{"compound": "SiH3(NMe2) adsorbed on Ge(111), with one H on each top Ge atom", "system": "coverage 0.80 per nm², intact", "method": "r2SCAN+rVV10", "closest-contact distance between adsorbate N and surface H atoms not bonded to each other [angstrom]": 2.32}